O vacancy near the interface of SiO2 on the polar faces of 4H-SiC, 4.0 Å from interface 1 on the amorphous SiO2 side, Si-face (0001) 4H-SiC/SiO2 interface, bonded to 2 Si atoms by HISS (remark: one site in one model; a metastable level in HSE06; the same calculation in HSE06 missed its lab check) => +1/0 trap level above the valence band edge of 4H-SiC 0.14 eV